Computed values

We ran r2SCAN meta-GGA on YMnGa (Pnma) and found that its average partial charge on yttrium by Bader partitioning is 1.58 e, its average partial charge on manganese by Bader partitioning is -0.04 e and its average partial charge on gallium by Bader partitioning is -1.53 e. When Ti6Pd5Al (Immm) is calculated with r2SCAN meta-GGA, the average partial charge on titanium by Bader partitioning is 1.16 e, the average partial charge on palladium by Bader partitioning is -1.46 e and the average partial charge on aluminum by Bader partitioning is 0.31 e. We ran r2SCAN+rVV10 on Np2 Pa1 Rb2 Se6 (#12) and found that its average partial charge on rubidium by Bader partitioning is 0.81 e, its average partial charge on protactinium by Bader partitioning is 2.10 e, its average partial charge on neptunium by Bader partitioning is 1.80 e and its average partial charge on selenium by Bader partitioning is -1.22 e. When Ca1 F8 Li2 Np1 (#5) is calculated with r2SCAN+U, the average partial charge on lithium by Bader partitioning is 0.92 e, the average partial charge on calcium by Bader partitioning is 1.70 e, the average partial charge on neptunium by Bader partitioning is 2.86 e and the average partial charge on fluorine by Bader partitioning is -0.80 e. When Fr4RhO5 (I4) is calculated with r2SCAN meta-GGA, the average partial charge on francium by Bader partitioning is 0.85 e, the average partial charge on rhodium by Bader partitioning is 1.83 e and the average partial charge on oxygen by Bader partitioning is -1.05 e. When K3BiF8 (C2/c) is calculated with r2SCAN meta-GGA, the average partial charge on potassium by Bader partitioning is 0.91 e, the average partial charge on bismuth by Bader partitioning is 3.01 e and the average partial charge on fluorine by Bader partitioning is -0.72 e. We ran r2SCAN meta-GGA on Ga6 Sn1 Zn1 (#123) and found that its average partial charge on zinc by Bader partitioning is 0.09 e, its average partial charge on gallium by Bader partitioning is -0.03 e and its average partial charge on tin by Bader partitioning is 0.08 e. We ran r2SCAN meta-GGA on Cr2RuPt9 (P4/mmm) and found that its average partial charge on chromium by Bader partitioning is 1.18 e, its average partial charge on ruthenium by Bader partitioning is 0.57 e and its average partial charge on platinum by Bader partitioning is -0.33 e. When Li2PaPuSe4 (P2/m) is calculated with r2SCAN meta-GGA, the average partial charge on lithium by Bader partitioning is 0.91 e, the average partial charge on protactinium by Bader partitioning is 1.96 e, the average partial charge on plutonium by Bader partitioning is 1.58 e and the average partial charge on selenium by Bader partitioning is -1.34 e. When SrMg2PtGe (I4mm) is calculated with r2SCAN meta-GGA, the average partial charge on strontium by Bader partitioning is 1.40 e, the average partial charge on magnesium by Bader partitioning is 1.49 e, the average partial charge on platinum by Bader partitioning is -2.47 e and the average partial charge on germanium by Bader partitioning is -1.93 e. We ran r2SCAN meta-GGA on orthorhombic Cu2ZnGeS4 and found that its average partial charge on copper by Bader partitioning is 0.54 e, its average partial charge on zinc by Bader partitioning is 0.96 e, its average partial charge on germanium by Bader partitioning is 1.37 e and its average partial charge on sulfur by Bader partitioning is -0.85 e. When Au1 Co1 Sn4 (#123) is calculated with r2SCAN meta-GGA, the average partial charge on cobalt by Bader partitioning is -0.41 e, the average partial charge on gold by Bader partitioning is -1.01 e and the average partial charge on tin by Bader partitioning is 0.35 e. When Ba1 Cu1 O7 P2 (#2) is calculated with r2SCAN+U, the average partial charge on barium by Bader partitioning is 1.71 e, the average partial charge on copper by Bader partitioning is 1.33 e, the average partial charge on phosphorus by Bader partitioning is 3.86 e and the average partial charge on oxygen by Bader partitioning is -1.54 e. When Cl5 K2 Te1 (#63) is calculated with r2SCAN+rVV10, the average partial charge on potassium by Bader partitioning is 0.87 e, the average partial charge on tellurium by Bader partitioning is 1.39 e and the average partial charge on chlorine by Bader partitioning is -0.63 e. We ran r2SCAN meta-GGA on Ir2 La4 Ni1 (#12) and found that its average partial charge on lanthanum by Bader partitioning is 1.17 e, its average partial charge on nickel by Bader partitioning is -0.85 e and its average partial charge on iridium by Bader partitioning is -1.91 e. When Al1 As1 S3 (#12) is calculated with r2SCAN+rVV10, the average partial charge on aluminum by Bader partitioning is 2.35 e, the average partial charge on arsenic by Bader partitioning is 0.81 e and the average partial charge on sulfur by Bader partitioning is -1.05 e.